- two-Hf-backed O dangling-bond trap near the amorphous HfO₂/single-layer WS₂ interface, 1.4 Å deep in a-HfO₂, measured from interface 2: TASK (remark: one site in one model; shallow levels aren't counted) thermodynamically stable charge state over the entire 1L-WS₂ band gap -1 e